Calculations on CdAsP in Pna2$_1$, #33 (carriers: holes) with HSE06 with spin-orbit coupling where it matters, at 300 K yield a density-of-states mass of the holes in HSE06 of 1.47 mₑ.
Calculations on ordered ZnGeSb$_{0.5}$P$_{1.5}$ in C2, #5 with HSE06 with spin-orbit coupling where it matters, at 300 K yield a density-of-states mass of the holes in HSE06 of 0.49 mₑ.
Calculations on CaAl2Si2-type Mg$_2$BaAs$_2$ with HSE06 with spin-orbit coupling where it matters, at 300 K yield a density-of-states mass of the holes in HSE06 of 0.60 mₑ.
With HSE06 with spin-orbit coupling where it matters, at 300 K, we obtain for Ga$_3$O$_7$P in R3m, #160 (carriers: holes) a density-of-states mass of the holes in HSE06 of 8.03 mₑ.
With HSE06 with spin-orbit coupling where it matters, at 300 K, we obtain for cubic AlN in F$\bar{4}$3m, #216 a density-of-states mass of the holes in HSE06 of 6.87 mₑ.
With HSE06 with spin-orbit coupling where it matters, at 300 K, we obtain for Tl2HgSnSe4 in I-42m a density-of-states mass of the holes in HSE06 of 0.70 mₑ.
Calculations on ScAgSe$_2$ in P$\bar{3}$m1, #164 with HSE06 with spin-orbit coupling where it matters, at 300 K yield a density-of-states mass of the holes in HSE06 of 0.33 mₑ.
Calculations on Ga2SnTe4 in I-4 with HSE06 with spin-orbit coupling where it matters, at 300 K yield a density-of-states mass of the holes in HSE06 of 1.71 mₑ.